Formula; System; Functional; Remark; Result
P diffusion along the coincidence interface between Cu (111) and the (0001) face of β-Si3N4; commensurate 9:1 interface supercell, rotated 0°, Si3N4 strained -0.3%/-0.3%; r²SCAN; "this method missed its lab check; an idealized interface"; "E_m(P_Cu–V_Cu) along [-101] 1.01 eV; E_m(P_Cu–V_Cu) along [1-21] 1.01 eV"
P diffusion along the coincidence interface of Cu(111) with bcc Ta(110); 14:10 surface unit cells, twist angle 10.2°, in-plane strain in Ta of 3.1% and -2.7%; r²SCAN; "this method missed its lab check; an idealized interface"; "E_m(P_Cu–V_Cu) along [-101] 1.22 eV; E_m(P_Cu–V_Cu) along [1-21] 1.22 eV; migration energy of the P interstitial or interstitialcy along [-101] 1.71 eV; migration energy of the P interstitial or interstitialcy along [1-21] 1.71 eV"